- 9R-BaMnO3 (space group R-3m, rhombohedral), (10-11) surface, terminated by Ba over O, from the bulk band edges: r²SCAN+U electron affinity 2.7 eV
- CoCl2·H2O (space group Pna21, orthorhombic), (110) surface, terminated by Cl over H, from the bulk band edges: r²SCAN+U+rVV10 electron affinity 4.5 eV